Task: estimate the r²SCAN result for CaP2Pt8 [No. 12].
Answer: average interband contribution to Im(ε) in the 800–2500 nm range 44

Q: What does r²SCAN give for Ta2VC2 [C2/m]?
A: The average interband contribution to Im(ε) in the 800–2500 nm range is 35.

Q: What does r²SCAN give for Ag3Au9Sr [No. 12]?
A: The average interband contribution to Im(ε) in the 800–2500 nm range is 49.

Task: estimate the r²SCAN result for Ca2PtSi3 [Fmmm].
Answer: average interband contribution to Im(ε) in the 800–2500 nm range 20

Task: estimate the r²SCAN result for Au10BaSb [No. 47].
Answer: average interband contribution to Im(ε) in the 800–2500 nm range 39

Q: What does r²SCAN give for IrSnAs [P21/c]?
A: The average interband contribution to Im(ε) in the 800–2500 nm range is 30.

Task: estimate the r²SCAN result for GeMn2 [No. 139].
Answer: average interband contribution to Im(ε) in the 800–2500 nm range 38

Q: What does r2SCAN+rVV10 give for CoNi2Se6 [No. 12]?
A: The average interband contribution to Im(ε) in the 800–2500 nm range is 25.

Q: What does r²SCAN give for Al9Ru2Sr [No. 191]?
A: The average interband contribution to Im(ε) in the 800–2500 nm range is 22.

Q: What does r²SCAN give for TaNb12Bi3 [Pmmm]?
A: The average interband contribution to Im(ε) in the 800–2500 nm range is 60.

Q: What does r²SCAN give for Ag4SeTe2 [No. 12]?
A: The average interband contribution to Im(ε) in the 800–2500 nm range is 7.8.

Task: estimate the r²SCAN result for Ca3PdSi3 [No. 12].
Answer: average interband contribution to Im(ε) in the 800–2500 nm range 15